DFT results

TiMn2Sr3O9 (P-3m1, No. 164)
functional: r²SCAN+U
calculated least direct gap: 1.84 eV

Al2Sc3B2 (Cmmm, No. 65)
functional: r2SCAN
plasma frequency: 2.80 eV
rms Fermi velocity: 3.86 ×10⁵ m/s
resistivity times mean free path: 26.8 ×10⁻¹⁶ Ω m²
lowest plasma frequency: 1.48 eV
highest plasma frequency: 3.76 eV
resistivity times mean free path along best axis: 16.6 ×10⁻¹⁶ Ω m²

C4H14Br4N2Pd (P21/c, No. 14)
functional: r²SCAN+rVV10
electrons per atom (filled shells, N 2p): 3.7
band centre from the valence band top (filled shells, N 2p): -8.69 eV
electrons per atom (filled shells, H 1s): 0.6
band centre from the valence band top (filled shells, H 1s): -6.57 eV
electrons per atom (filled shells, Pd 4d): 8.9
band centre from the valence band top (filled shells, Pd 4d): -1.86 eV

MgTmRbTe3 (Cmcm, No. 63)
functional: r²SCAN+rVV10
mean electron mass: 0.46 electron masses

Mn8NbZr3 (Cm, No. 8)
functional: r2SCAN
remark: metallic, and in good metals electrons carry most of the heat
bulk over shear modulus: 1.02
longitudinal sound speed: 5.22 km/s
transverse sound speed: 3.40 km/s
mean sound speed: 3.73 km/s
Debye temperature: 439 K
minimum lattice thermal conductivity: 1.0 W/(m K)

Sr5Cr3F19 (P1)
functional: r²SCAN+U
energy above hull: 41 meV/atom
density: 4.15 g/cm³

SrPt2Al3 (C2/m)
functional: r2SCAN
resistivity times mean free path along worst axis: 45.9 ×10⁻¹⁶ Ω m²

Al3GaIr2 (Pmc21, No. 26)
functional: r2SCAN
permittivity at 633 nm (ε1): 8.9
permittivity at 633 nm (ε2): 11

Ga6MoTi (P4/mmm, No. 123)
functional: r2SCAN
wavelength (dip in reflectance): 650 nm
reflectance (dip in reflectance): 52 %

Pt2PdLa (R-3m, No. 166)
functional: r2SCAN
plasma frequency: 2.91 eV
rms Fermi velocity: 3.01 ×10⁵ m/s
resistivity times mean free path: 20.2 ×10⁻¹⁶ Ω m²
lowest plasma frequency: 2.21 eV
highest plasma frequency: 3.21 eV
resistivity times mean free path along best axis: 17.6 ×10⁻¹⁶ Ω m²

Y8C3Te2 (C2/m)
functional: r2SCAN
energy of formation: -0.7 eV per atom

CuPdLa2As2O2 (P-4m2, No. 115)
functional: r2SCAN
volume: 18 Å³ per atom

NaAg2CeCl8 (P2/m)
functional: HSE06
sizes of the largest moments within atomic spheres (Ag): 0.21 μB
sizes of the largest moments within atomic spheres (Cl): 0.16 μB

Tl4K3RbCl8 (R-3m, No. 166)
functional: HSE06
calculated band gap with spin-orbit coupling: 4.29 eV

In6LaBa5 (Immm, No. 71)
functional: r2SCAN
elastic constant (C44): 23.0 GPa
elastic constant (C55): 5.9 GPa
elastic constant (C66): 18.6 GPa

GaCs4Br7 (C2, No. 5)
functional: r²SCAN+rVV10
distance to the next valence band: 0.13 eV